First-principles data

the product complex of the gas-phase reaction CoCp(CO)2 + Si(NH2)4 → Co(NH2)(CO)2 + Si(NH2)3(cyclo[CHCHCHCHCH]), singlet; second reactant: a molecular model of an amino group; surface modeled: silicon nitride by PBE0-D3(BJ)//ωB97X-D3(BJ) (remark: not checked against measurements) => enthalpy relative to the separated reactants at 298 K 121.9 kJ mol⁻¹
amorphous InGaZnO$_{4}$ quenched at 3 K/ps, O atom (bonded to 2 In, 1 Ga and 1 Zn at 1.90 to 2.23 Å), quenched structure 3, no defects by HSE06 on r2SCAN geometries (remark: such values missed their lab check; a learned potential made the glass) => ¹⁷O C_Q -3.00 MHz
the aqueous cleavage of the Ge-N bond of Ge(OH)3-NHGe(OH)3 (a cluster model of the oxidised surface of a nitride of Ge) by OH⁻, 3 further explicit waters, etchant at 1 mol/L, associative path by PBE0-D3(BJ)/SMD//B3LYP-D4 (remark: this method missed its lab check) => Gibbs energy of activation at 25 °C taken as the largest increase from the reactants or any preceding minimum 24.3 kJ mol⁻¹, base-10 logarithm of the per-bond Eyring rate in s⁻¹ at 25 °C and an etchant concentration of 1 mol L⁻¹ 8.5
an isolated pair of neutral Os and Bi atoms, lowest electronic state found, classical scattering by the repulsive part of the potential, by centre-of-mass energy by scalar-relativistic PBE0 (remark: not checked against measurements) => transport cross section at 100 eV 6.10 Å², transport cross section at 300 eV 4.05 Å², transport cross section at 1000 eV 2.38 Å², transport cross section at 3000 eV 1.38 Å²
the reaction CCN* → CN* + C* on Si-terminated C54-TiSi2(111) by r2SCAN+rVV10//rev-vdW-DF2 (remark: the same calculation in rev-vdW-DF2 missed its lab check; the surface itself rearranges) => E$_{a}$ from the adsorbed reactant 1.00 eV
tetragonal (P42/nmc) HfO2 with Ca on 6.25% of the cation sites and compensating vacancies on 3.12% of the O sites, stress-free, one quasi-random Hf30Ca2O62 cell by HSE06 on r2SCAN+rVV10 geometries (remark: the same calculation in r2SCAN+rVV10 missed its lab check; the tetragonal cell is distorted, and is tetragonal only on average) => ΔE relative to the polar Pca2_1 phase -11.3 meV per formula unit
α-cristobalite SiO$_{2}$ cut along the (101) plane and hydroxylated to 4.9 Q³ Si–OH groups per nm², etch step (*O)3GeF + HF(g) → (*O)2GeF2 + *OH (HF breaking the Ge-O back bond; Ge in place of the reacting Si atom), 1.63 nm² slab model by HSE06-D3(BJ)//r2SCAN+rVV10 (remark: r2SCAN+rVV10 missed its lab check on barriers; a lower path may exist) => reaction barrier measured from the adsorbed initial state 1.46 eV, transition-state energy relative to the separated reactants 0.84 eV, backward activation energy E$_{a}$,b 0.96 eV
otherwise clean In$_{0.5}$Ga$_{0.5}$P(110) surface, reaction H* + H* → H2(g) (recombinative desorption) at two bonded surface atoms (Ga-H and P-H), lateral cell area of 1.36 nm² by r2SCAN+rVV10 (remark: one random arrangement of the alloy) => Bader atomic charge Q(P) of the reacting atom in the transition-state structure -0.73 e, Bader atomic charge Q(Ga) of the reacting atom in the transition-state structure 0.92 e
HfZrO$_{4}$ (space group Pc), Hf-site Cu (Cu$_{\mathrm{Hf}}$), polar orthorhombic phase, Hf and Zr in alternate (001) planes, charge +2, spin 3/2, about C1 symmetry, nucleus: O with 2 Zr at 2.09 Å, 1 O at 2.19 Å and 1 Hf at 2.65 Å, 3.56 Å from the atom with the most spin by DD-PBE0 on HSE06 geometries (remark: a lower, rearranged state exists) => ¹⁷O hyperfine coupling (A$_{xx}$ + A$_{yy}$ + A$_{zz}$)/3 -13.3 MHz, ¹⁷O axial hyperfine parameter b with A∥ = a + 2b -32.6 MHz, ¹⁷O quadrupole coupling constant -9.94 MHz, local spin population from Voronoi analysis 0.617 electrons
dissociative ionization of gaseous RuO$_{3}$F$_{2}$ into RuO$_{2}$F$_{2}$ + O⁺ + 2 e⁻ by electron impact by B2GP-PLYP-D3(BJ)//ωB97X-D3(BJ) (remark: not checked against measurements; the double hybrid and the other functionals disagree) => E$_{th}$ (thermochemical, 0 K) 14.58 eV
Mo(110)-(2×1) with 0.5 ML of O in threefold hollow sites, S atom (bonded to 2 C, and to Mo of the surface) of intact adsorbed thiophene, coverage 0.89 × 10¹⁴ cm⁻² by PBEsol ΔSCF on r2SCAN+rVV10 geometries (remark: its lab check passed, but had no case like this) => sulfur 2p3/2 electron binding energy below the Fermi level after calibration against a single experimental peak 163.96 eV
H$_{2}$S adsorbed at the bare (100) facet of TaC, intact molecule, surface coverage 0.78 nm^-2 by rev-vdW-DF2 => min. d(S–Ta), adsorbate S to surface Ta 2.70 Å
clean (110) facet of Cu, inhibitor layer of (dimethylamino)trimethylsilane (bound by SiMe3(NMe2) → SiC5H14N* + ½ H2), slab cell with a surface area of 1.08 nm² by r2SCAN+rVV10 (remark: this method missed its lab check on layers' densities and losses) => ΔE$_{rxn}$ per added molecule, 0 → 0.9 nm⁻² -1.01 eV, ΔE$_{rxn}$ per added molecule, 0.9 → 1.9 nm⁻² -0.83 eV, ΔE$_{rxn}$ per added molecule, 1.9 → 2.8 nm⁻² 0.73 eV
amorphous In-Ga oxide (In:Ga = 3:1), O atom (bonded to 4 In; 2.63 Å from the defect) at an O vacancy (charge +2; the missing O was bonded to 2 In and 2 Ga; nearest metals In at 2.2 Å, Ga at 2.4 Å, In at 2.5 Å, Ga at 2.6 Å and Ga at 3.4 Å) by HSE06 on r2SCAN geometries (remark: such values missed their lab check; a learned potential made the glass; includes a lasting rearrangement of the glass) => ¹⁷O C_Q -1.52 MHz
Rh (space group Fm-3m) by PBEsol + non-self-consistent spin-orbit coupling on rescaled r2SCAN geometries (remark: not checked against measurements) => area-normalized bulk ballistic conductance G$_{bal}$/A along [1-10] at 300 K 2.28 ×10¹⁵ S/m²
clean (111) facet of Pt, reaction MoCl5 → MoCl4* + Cl* at a full inhibitor layer of bis(dimethylamino)dimethylsilane (bound by SiMe2(NMe2)2 → SiC6H17N2* + ½ H2; 1.2 per nm²), less one molecule per cell,, slab cell with a surface area of 1.67 nm² by r2SCAN+rVV10 => Bader atomic charge of the Pt atom taking part in the reaction, at the transition state 0.14 e, Bader atomic charge of the Mo atom taking part in the reaction, at the transition state 1.68 e, Bader atomic charge of the Cl atom taking part in the reaction, at the transition state -0.43 e
clean (110) facet of W, reaction Hf(NMe2)4 → C8H23HfN4* + H* (by C-H scission; Hf(NMe2)4 = tetrakis(dimethylamido)hafnium) at a full inhibitor layer of aniline (bound by aniline → C6H6N* + ½ H2; 2.0 per nm²), slab cell with a surface area of 1.48 nm² by rev-vdW-DF2//r2SCAN+rVV10 (remark: not checked against measurements; its electronic state is in doubt) => energy barrier with respect to the adsorbed state 0.57 eV
gas-phase bond fission of ZrClBr$_{2}$ yielding ZrBr$_{2}$ + Cl by CCSD(T)//ωB97X-D3(BJ) (remark: not checked against measurements) => 0 K bond dissociation energy 5.25 eV
Si(100)-(2×1), with one NH2 and one H on each dimer, and every NH2 on the same side of the row, reaction Si-H* + SiMe3(NMe2) → Si-SiMe3* + HNMe2 (SiMe3(NMe2) = (dimethylamino)trimethylsilane), 1.18 nm² cell, gas at 10 Pa by transition-state theory on r2SCAN+rVV10 (remark: this method missed its lab check on sticking probabilities; a higher saddle may lie on the way; the saddle covers only part of the step; with estimated vibrations) => log10 of the net rate per site in s⁻¹ at 150 °C, ignoring competing reactions -15.5, log10 of the net rate per site in s⁻¹ at 250 °C, ignoring competing reactions -13.2, log10 of the net rate per site in s⁻¹ at 350 °C, ignoring competing reactions -11.6, log10 of the net rate per site in s⁻¹ at 450 °C, ignoring competing reactions -10.5
gaseous Al2(tBu)2(NEtMe)2Cl2, from the crystal with space group P-421c, 4 formula units per primitive cell by rev-vdW-DF2 => dipole moment μ 3.76 D, mean distance between bonded aluminum and chlorine atoms 2.153 Å, mean distance between bonded aluminum and carbon atoms 2.002 Å, mean distance between bonded aluminum and nitrogen atoms 1.978 Å
ScAl$_{7}$N$_{8}$ (space group Cm), Sc-site Co (Co$_{\mathrm{Sc}}$), alloy with ordered site occupancies by DD-RSH-CAM (remark: this method missed its lab check) => minimum stable charge state -1 e
C on O's site in a stack of amorphous Al2O3 between TiN(001) electrodes with 5.2 more O per nm², 2.0 Å from the electrode's outer plane at interface 1, at a site bonded to 2 Al + 1 Ti, 8.6×10¹³ per cm² by HSE06 (remark: one site in one model; not checked against measurements) => defect formation energy (DFE) at the electrode's E$_{F}$, w.r.t. C(graphite) and molecular O$_{2}$ 7.86 eV
gas-phase dissociation MoO2Et⁺ → Mo(O)Et + O⁺ by ωB97M-V//ωB97X-D3(BJ) (remark: not checked against measurements) => dissociation energy D_0 12.17 eV
hydrolysis of a silicon nitride cage cluster (Si$_{4}$(NH)$_{6}$, SiH-NH at the reacting corner, H at the others) at that corner's Si–N bond in water with assistance from H$_{3}$PO$_{4}$, with 3 extra explicit water molecules and 1 M etchant, via an associative route by PBE0-D3(BJ)/SMD//B3LYP-D4 (remark: this method missed its lab check; no saddle was found, so a constrained structure stands in for it) => first transition-state free energy referenced to the reactants at infinite separation (silicon–oxygen bond formation, 25 °C) 2.9 kJ mol⁻¹